Task: estimate the r2SCAN ΔSCF on r2SCAN+rVV10 geometries result for a surface Hf atom (bonded to 6 O, and to O of the adsorbate; 3.2 Å below the adsorbate-free surface's top heavy atom) beside intact adsorbed SiMe3(OEt) on OH-terminated amorphous HfO2 (6.7 OH nm⁻²) (areal coverage of 0.84 per square nanometer) (remark: its lab check passed, but had no case like this; one small patch, and a learned potential made the glass; its calibration, in a metal, may not carry over; less sure for a transition metal in a compound).
Answer: Hf 4f7/2 binding energy (referenced to the vacuum level of the adsorbate-free surface, calibrated to one measured line) 20.85 eV